DFT results

With r²SCAN, we obtain for a PdAgF$_4$(100) slab in C2/m (thickness t = 7.1 Å) a D(E) averaged from about 0.2 eV below to about 0.2 eV above E$_F$ of 0.201 states/eV per atom.
With PBEsol, we obtain for the (10-11) surface of Cu7Al6 in R-3m (8.3 Å film) a D(E) averaged from about 0.2 eV below to about 0.2 eV above E$_F$ of 0.341 states/eV per atom.
With r²SCAN-L, we obtain for the neutral Pt vacancy (4-fold site) in Ca$_2$Pt$_3$AlGe$_4$ in P-4m2 (supercell size: 30 atoms, reference: pure elements) (remark: doubtful: it includes the strain energy of another functional's geometry) an E$_f$ of 1.7 eV.
Calculations on Bi replacing Li in ferroelectric lithium metatantalate (25% Bi doping) with r²SCAN yield a unit-cell parameter a of 5.218 Å, a c-axis length of 14.43 Å, a mean distance between the dopant and its 6 nearest neighbours of 2.610 Å and a change in cell volume per atom of 7.881 %.
Calculations on ordered SnS$_{1.5}$Te$_{0.5}$ in P3m1 with r²SCAN+D3(BJ) yield a unit-cell parameter a of 3.755 Å and a c-axis length of 24.72 Å.
With r²SCAN+D3(BJ)-ATM+SOC, we obtain for a Sc$_5$GeTe$_4$(100) slab in I4/m (thickness t = 18.2 Å) (remark: doubtful: it includes the strain energy of another functional's geometry) a surface energy of 1.0 J/m².
Calculations on BaSr$_2$Pd in Cmcm with r²SCAN yield a D(E) averaged from about 0.4 eV below to about 0.4 eV above E$_F$ of 0.717 states/eV per atom.
Calculations on the neutral Ta vacancy in TaNb$_2$W$_4$Mo in Pmmm (supercell size: 32 atoms, reference: pure elements) with HSE06 (remark: doubtful: it includes the strain energy of another functional's geometry) yield an E$_f$ of 4.3 eV.
Calculations on LaIrGe$_2$Si in I4mm with SevenNet-0 (machine-learned potential) (remark: without LO-TO splitting) yield a highest phonon wavenumber at q = 0 (without LO–TO splitting) of 360 1/cm.
With LDA, we obtain for a Ti$_3$Pt$_2$NiGe$_3$(11-20) slab in P3m1 (thickness t = 8.2 Å) (remark: doubtful: it includes the strain energy of another functional's geometry) a surface energy of 2.4 J/m².
Calculations on a Mg$_5$Pt$_3$(101) slab in I4/mcm (thickness t = 11.7 Å) with HISS yield a theoretical band gap of 0.0 eV.
With r²SCAN, we obtain for a CuHgSI(010) slab in Pna2$_1$ (thickness t = 8.3 Å) a ⟨d$_{NN}$⟩ of 2.371 Å, a z$_{max}$ − z$_{min}$ of the slab's atomic positions of 6.691 Å and a closest atom–atom distance of 2.193 Å.
Calculations on BaAl$_2$Ge$_2$ in I4/mmm with r²SCAN (remark: doubtful: it includes the strain energy of another functional's geometry) yield a ΔH$_f$ of -0.4 eV atom⁻¹.
With MS0, we obtain for Cd replacing In in Ag$_4$InBi in F-43m (substituted fraction x = 1/4) (remark: doubtful) a ΔE$_{sub}$ of 0.2 eV.
With HSE06, we obtain for a Fr$_2$Pd$_3$Te$_4$(110) slab in Fmmm (thickness t = 11.9 Å) a theoretical lowest direct bandgap of 0.394 eV.
Calculations on Sr2Pd4CuSn3 in P-4m2 with PBEsol yield a D(E) averaged from about 0.4 eV below to about 0.4 eV above E$_F$ of 0.518 states/eV per atom.
With PBEsol, we obtain for a Ca$_4$FeO$_5$(100) slab in I4/m (thickness t = 7.3 Å) a surface energy of 1.0 J/m².
With PBEsol, we obtain for a (10-11)-oriented surface of CaTiO$_3$ (calcium titanium trioxide) in R-3 (thickness t = 13.1 Å) a surface energy of 1.0 J/m².
With r²SCAN, we obtain for Ca$_3$MgO$_8$ in R-3 (remark: doubtful) an effective mass of electrons of 2.99 m₀.
With HSE06@PBE, we obtain for ordered GaSe$_{0.75}$S$_{0.25}$ in Cm a theoretical lowest direct bandgap of 1.893 eV.
Calculations on Cd substituting for Al in Y3AlC3 in Pmma (1 in 4) with r²SCAN yield a D(E) averaged from about 0.4 eV below to about 0.4 eV above E$_F$ of 0.293 states/eV per atom.
With r²SCAN, we obtain for the neutral Lu vacancy in LuBiO$_4$ in C2/c (simulation box of 24 atoms) a net spin magnetisation per cell of 3 μ_B and a highest spin moment of any atom of 0.781 μ_B.
Calculations on a neutral H interstitial in NbRhCo4 in F-43m (24-atom cell) with HSE06 yield a D(E) averaged from about 0.4 eV below to about 0.4 eV above E$_F$ of 0.317 states/eV per atom, an electron spin polarization in an energy window around E$_F$ of -38.00 %, a net spin magnetisation per cell of 30.6 μ_B and a highest spin moment of any atom of 2.131 μ_B.
With PET-OMat-S (machine-learned potential), we obtain for Zr replacing Ta in L12 TaIr$_3$ (substituted fraction x = 1/8) a ΔE$_{sub}$ of -0.4 eV.